Computed values

La2Zr2O7 (Fd-3m) (+3% uniaxial strain along [001]) was studied in PBE (remark: doubtful), where its hole conductivity effective mass (directional harmonic mean) equals 0.819 m₀. KAg2PS4 (I-42m) (at 6 GPa) was studied in r2SCAN+D3(BJ), where its hole conductivity effective mass (directional harmonic mean) equals 0.386 m₀. Within LDA, Zn3Se2Te (Imm2) is found to have a hole conductivity effective mass (directional harmonic mean) of 0.195 m₀. t-Se ((0001) in-plane biaxial strain of +0.8%) was studied in LDA, where its hole conductivity effective mass (directional harmonic mean) equals 0.181 m₀, its total energy per atom referenced to zero strain equals 0.437 meV/atom and its direction-averaged in-plane stress σip (positive for tension) equals 0.360 GPa. Experimentally, unstrained Se (trigonal, P3121) has a hole mass of 1.4 m_e (density-of-states). the lanthanum lutetium aluminum oxide La2LuAlO6 (C2/m) was studied in PBEsol, where its hole conductivity effective mass (directional harmonic mean) equals 1.335 m₀. Within PBEsol, the lithium tantalum oxide LiTaO3 (R-3c) (external pressure of 4 GPa) (remark: doubtful) is found to have a hole conductivity effective mass (directional harmonic mean) of 0.737 m₀. Within PBE, Nb2O5 (P2/m) (-3% uniaxial strain along [010]) is found to have a hole conductivity effective mass (directional harmonic mean) of 1.780 m₀, a total energy per atom referenced to zero strain of 12.32 meV/atom and a σ_uniaxial (tensile > 0) of -8.225 GPa. sylvite (KCl) was studied in LDA, where its hole conductivity effective mass (directional harmonic mean) equals 1.345 m₀. Sn3GeO8 (P2) (+2% [010] uniaxial strain) was studied in PBE (remark: doubtful), where its hole conductivity effective mass (directional harmonic mean) equals 0.526 m₀. Zr2As3PS12 (Pm) (+1.5% shear deformation between [001] and [010]) was studied in LDA (remark: doubtful), where its hole conductivity effective mass (directional harmonic mean) equals 0.821 m₀. Within RPBE, brookite TiO2 (Pbca) ((001) in-plane biaxial strain of +0.5%) is found to have a hole conductivity effective mass (directional harmonic mean) of 1.520 m₀. When unstrained TiO2 (anatase, I41/amd) is measured, the hole mass is 0.8 m_e (298 K). Within r2SCAN, KAlGeO4 (P31c) (same cell size and shape as KAlSiO4) (remark: doubtful) is found to have a hole conductivity effective mass (directional harmonic mean) of 2.215 m₀. AgAuHgSiS4 (I-4) was studied in PBE (remark: doubtful), where its hole conductivity effective mass (directional harmonic mean) equals 0.206 m₀. LiSe2O2Cl (Imm2) was studied in PBE+D3(BJ), where its hole conductivity effective mass (directional harmonic mean) equals 1.114 m₀. Within r2SCAN, Ba3SrTi2O8 (Amm2) is found to have a hole conductivity effective mass (directional harmonic mean) of 1.508 m₀. Within r2SCAN, the barium scandium niobium oxide Ba2ScNbO6 (Pmm2) is found to have a hole conductivity effective mass (directional harmonic mean) of 1.684 m₀. cubic perovskite PbSnO3 (Pm-3m) was studied in rev-vdW-DF2 (remark: doubtful), where its hole conductivity effective mass (directional harmonic mean) equals 1.871 m₀. Within r2SCAN+rVV10, PbSnO2 (Cmc21) (at 1.5 GPa) is found to have a hole conductivity effective mass (directional harmonic mean) of 1.083 m₀. KBiZr2O6 (C2/m) was studied in WC, where its hole conductivity effective mass (directional harmonic mean) equals 0.707 m₀. Hf2N2S (P63/mmc) (-4.5% biaxial strain in the (0001) plane) was studied in PBEsol, where its hole conductivity effective mass (directional harmonic mean) equals 0.409 m₀, its total energy per atom referenced to zero strain equals 77.40 meV/atom and its direction-averaged in-plane stress σip (positive for tension) equals -20.96 GPa. Within PBEsol+D3, Ga2PAs (Pmn21) ((001) biaxial strain, ε∥ = +2%, ε⊥ = 0) is found to have a hole conductivity effective mass (directional harmonic mean) of 0.121 m₀. the indium gallium aluminum phosphide In3Ga2AlP6 (Cm) ((001) biaxial strain, ε∥ = +2.25%, ε⊥ = 0) was studied in LDA, where its hole conductivity effective mass (directional harmonic mean) equals 0.174 m₀ and its direction-averaged in-plane stress σip (positive for tension) equals 3.659 GPa. Within r2SCAN, the cadmium aluminum sulfide CdAl2S4 (I-4) (external pressure of 4 GPa) (remark: doubtful) is found to have a hole conductivity effective mass (directional harmonic mean) of 0.575 m₀. A sheet of Ga4N3Cl3 (+2% uniaxial strain along a shortest lattice vector) was studied in LDA, where its hole conductivity effective mass (directional harmonic mean) equals 2.152 m₀, its total energy per atom referenced to zero strain equals 4.204 meV/atom and its uniaxial membrane stress (negative in compression) equals 2.643 N/m. Within GFN1-xTB (tight binding), beta-Si3N4 (P63/m) (+1.2% [1-100] uniaxial strain) is found to have a hole conductivity effective mass (directional harmonic mean) of 1.721 m₀, a total energy per atom referenced to zero strain of 1.191 meV/atom and a σ_uniaxial (tensile > 0) of 2.823 GPa. the scandium lutetium aluminum sulfide ScLuAl2S6 (P21/c) was studied in rVV10, where its hole conductivity effective mass (directional harmonic mean) equals 0.622 m₀. SiGe (C2/c) (external pressure of 1.5 GPa) was studied in MS2, where its hole conductivity effective mass (directional harmonic mean) equals 0.196 m₀. Sr3Hf2SnO9 (P4/mmm) (at 2.5 GPa) was studied in LAK, where its hole conductivity effective mass (directional harmonic mean) equals 1.345 m₀. Within revTPSS, Tl2CdSe2O6 (R-3m) (same cell size and shape as K2CdSe2O6) is found to have a hole conductivity effective mass (directional harmonic mean) of 1.455 m₀. Within PBEsol, CdSbScS4 (I-4) is found to have a hole conductivity effective mass (directional harmonic mean) of 0.925 m₀. the bismuth iron aluminum oxide Bi2FeAlO6 (R3) was studied in PBEsol (remark: not the ground state; doubtful), where its hole conductivity effective mass (directional harmonic mean) equals 3.341 m₀. Within PBE, a sheet of Hf3ZrSe8 (+3% uniaxial strain along a shortest lattice vector) is found to have a hole conductivity effective mass (directional harmonic mean) of 0.179 m₀, a total energy per atom referenced to zero strain of 6.963 meV/atom and a uniaxial membrane stress (negative in compression) of 1.799 N/m.